HSE06 run on ordered GeS₀.₂₅Se₀.₇₅, Te_Se (site 1 of 2) in a sheet, 16.7% Te doping finished: theoretical widest gap near the Fermi level = 1.295 eV, theoretical gap between filled and empty levels = 1.295 eV
PBEsol run on Zr₂TiGeO₈ in Cmm2, no. 35, N_O (site 1 of 4), 1 of 16 replaced (remark: doubtful) finished: theoretical widest gap near the Fermi level = 1.069 eV
r2SCAN run on Mg₂ZnO₃ in Ama2, no. 40, Vac_Zn×, 24-atom supercell finished: theoretical widest gap near the Fermi level = 2.453 eV, theoretical gap between filled and empty levels = 0.047 eV
HSE06 run on Mg₂Zn₄SSe₅ in P3m1, no. 156, Al_Zn (site 4 of 4), 25% Al doping (remark: doubtful: the moment doesn't fit the electron count, so bands are partly filled on this k-mesh) finished: theoretical widest gap near the Fermi level = 1.472 eV, theoretical gap between filled and empty levels = 0.000 eV, net spin moment of the cell = 0.778 μB, largest spin moment on one atom = 0.161 μB
HISS run on Mg₃In₂SnO₈ in Cm, no. 8, Vac_O× (site 5 of 8), 28-atom supercell (remark: doubtful) finished: theoretical widest gap near the Fermi level = 1.959 eV
HSE06 run on scheelite-type ZrGeO₄, Ni_Ge, 1 of 4 replaced finished: theoretical widest gap near the Fermi level = 2.533 eV, theoretical gap between filled and empty levels = 0.687 eV, net spin moment of the cell = 4 μB, largest spin moment on one atom = 2.192 μB
vdW-DF-C09 run on Pb₆S₂Se₃Te in Pm, no. 6 finished: theoretical widest gap near the Fermi level = 0.346 eV, theoretical gap between filled and empty levels = 0.346 eV
LDA run on In₃Al₃P₄As₂ in P3m1, no. 156 finished: theoretical widest gap near the Fermi level = 0.804 eV, theoretical gap between filled and empty levels = 0.804 eV